clean m-HfO<sub>2</sub>(-111), C atom (in C5H7O2; bonded to 3 H and C; one of 2 alike) of reacted acetylacetone (enol) (split into C5H7O2 (on Hf) and H (on O)), adsorbate coverage of 0.76 per nm²
functional: r2SCAN ΔSCF on r2SCAN+rVV10 geometries
remark: not checked against measurements; other products may be lower
core-level C 1s binding-energy shift (relative to C bonded to 3 H and C in gaseous Hacac, a mean over 2 such atoms): -0.79 eV
initial-state part of the C 1s shift (relative to C bonded to 3 H and C in gaseous Hacac, a mean over 2 such atoms): 0.40 eV
final-state (screening) part of the C 1s shift (relative to C bonded to 3 H and C in gaseous Hacac, a mean over 2 such atoms): -1.19 eV

SiO<sub>2</sub>(101) (α-cristobalite, single SiOH: 4.9 nm⁻²), C atom (in C3H7O2V; bonded to H, O and 2 C) of the adsorbed product of the step O-VO(OiPr)2* + H → O-VO(OiPr)* + iPrOH (earlier: VO(OiPr)3 binds at O-H and loses OiPr as iPrOH), adsorbate coverage of 0.61 per nm²
functional: r2SCAN ΔSCF on r2SCAN+rVV10 geometries
remark: not checked against measurements; the product may have lower forms
core-level C 1s binding-energy shift (relative to C bonded to H, O and 2 C in gaseous VO(OiPr)3): -0.44 eV
initial-state part of the C 1s shift (relative to C bonded to H, O and 2 C in gaseous VO(OiPr)3): 0.07 eV
final-state (screening) part of the C 1s shift (relative to C bonded to H, O and 2 C in gaseous VO(OiPr)3): -0.51 eV

RhSi (rhodium monosilicide) (Pnma, No. 62), Al-on-Rh substitution, rich limits from the elemental reference phases or the onset of spontaneous vacancy formation, neglecting secondary compound phases
functional: r2SCAN
remark: not checked against measurements
solution energy (Rh-rich, Al from bulk Al): 1.74 eV
solution energy (Si-rich, Al from bulk Al): 0.05 eV

bare InAs(111)B surface in its (2×2) phase, reaction PH3(g) → PH2* + H* (dissociative adsorption) at two atoms of one trimer (bare As and bare As), in-plane supercell area 1.92 nm²
functional: rev-vdW-DF2//r2SCAN+rVV10
remark: not checked against measurements
adsorption energy before reaction (negative if bound): -0.29 eV